DFT results

monoclinic Fe5Pt6Zn (space group C2/m) | r²SCAN + SOC | magnetocrystalline anisotropy constant 3.74 MJ/m³ | magnetocrystalline anisotropy (MCA) 0.78 meV per magnetic atom | magnetocrystalline anisotropy field μ₀H_A 7.4 T | magnetic hardness parameter √(K/(μ₀M_s²)) 1.72 | theoretical maximum energy product 317 kJ/m³
monoclinic NbIr2Te6 (space group C2/m), 193Ir Mössbauer spectroscopy | r²SCAN+rVV10 | QS(Ir) 1.45 mm/s | V_zz(Ir) 9.07 ×10²¹ V/m² | η of the EFG at Ir 0.50